First-principles data

compound	symmetry	system	theory	remark	E_f [eV]
LuScSi2O7	C2	neutral O vacancy (site 3 of 4), 33-atom cell, from the pure elements	GGA-PBEsol	-	5.5
BiCuOTe	#129	neutral Bi vacancy (V_Bi), relative to the pure elements, supercell of 32 atoms	PET-MAD-S 1.6 (machine-learned potential)	-	0.2
HfZr3O8	P-4m2	neutral Hf-on-Zr antisite (site 1 of 2), 48-atom cell, from the pure elements	PET-OMat-S (machine-learned potential)	-	-0.3
TiTaAl6	Cmmm	neutral Ta vacancy, 32-atom cell, from the pure elements	LDA	-	2.2
CuKO	#139	neutral native Cu interstitial (Cu_i), relative to the pure elements, supercell of 36 atoms	PBE+rVV10L	doubtful: it includes the strain energy of another functional's geometry	2.1
zinc-blende Si0.5Ge0.5	#216	neutral Si vacancy (V_Si), Si-rich limit, 32-atom supercell	LDA	doubtful: it includes the strain energy of another functional's geometry	3.0
Ga2NAs	P-4m2	neutral N vacancy, 32-atom cell, from the pure elements	PBE+D3	doubtful: it includes the strain energy of another functional's geometry	1.1
ordered Ta0.5Nb0.5N	#157	neutral Nb vacancy (V_Nb) (6-fold site), relative to the pure elements, supercell of 36 atoms	SevenNet-0 (machine-learned potential)	-	2.6